| Crystal | Symmetry | Method | Result |
|---|---|---|---|
| Ba3Ge2Mg | Ibam | r²SCAN | hole eff. mass (c direction) 0.53 mₑ; a-axis hole effective mass 0.66 mₑ; m*h,b 1.8 mₑ |
| Bi2CuO12Se4 | P21/c | r²SCAN | mh at 4° to [100] 10 mₑ; effective mass of holes at 4° to the ab-plane normal 30 mₑ |
| O6Si2SnZn | C2/c | r²SCAN | hole effective mass at 3° from the c axis 2.1 mₑ; effective hole mass along a direction tilted 3° from the normal to the b–c plane 19 mₑ; m*h,b 22 mₑ |
| CoK5O2Se | P4/mmm | r2SCAN+rVV10 | effective hole mass parallel to the ab plane 17 mₑ |
| CuGaOS | P21/c | r²SCAN | hole eff. mass (c direction) 1.0 mₑ; m*h,b 1.6 mₑ; hole effective mass along a* 35 mₑ |
| C12H10O2S2 | P21/c | r2SCAN+rVV10 | m*h,b 4.5 mₑ; effective hole mass along a direction tilted 12° from the normal to the b–c plane 6.8 mₑ; hole effective mass at 12° from the c axis 16 mₑ |
| CrF5Sr | P21/c | r2SCAN+U | a-axis hole effective mass 44 mₑ |
| Na2ZrCl6 | R-3 | r2SCAN+rVV10 | effective hole mass parallel to the ab plane 3.8 mₑ; hole eff. mass (c direction) 0.84 mₑ |
| FrIO8P2 | C2/m | r²SCAN | m*h,b 1.4 mₑ; mh at 8° to [100] 3.0 mₑ; effective mass of holes at 8° to the ab-plane normal 8.8 mₑ |
| CsMo2O8Rh | P-3m1 | r²SCAN | effective hole mass parallel to the ab plane 1.8 mₑ |
| Cu2CoSnSe4 (copper cobalt tin selenide) | I-42m | r²SCAN | effective hole mass parallel to the ab plane 0.89 mₑ; hole eff. mass (c direction) 0.53 mₑ |
| PtP2O7 | P21/c | r²SCAN | hole mass 2° off [101] 1.4 mₑ; m*h,b 2.9 mₑ; hole mass 15° off [10−1] 3.4 mₑ |
| As3Cd2NaZn2 | R-3m | r²SCAN | effective hole mass parallel to the ab plane 0.37 mₑ; hole eff. mass (c direction) 19 mₑ |
| tetragonal Ba2Cu3O6Y | - | r²SCAN | effective hole mass parallel to the ab plane 2.2 mₑ |
| Bi3O7Ru | C2221 | r²SCAN | hole eff. mass (c direction) 0.95 mₑ; m*h,b 3.0 mₑ; a-axis hole effective mass 3.9 mₑ |
| AlIn2MoO6 | R3 | r2SCAN+U | effective hole mass parallel to the ab plane 4.2 mₑ; hole eff. mass (c direction) 4.8 mₑ |